Computed values

GGA-PBEsol predicts that TaNbO5 (P21/m) (+1.12% shear strain between [010] and [100]) has a mean electron mass of 0.61 m_e.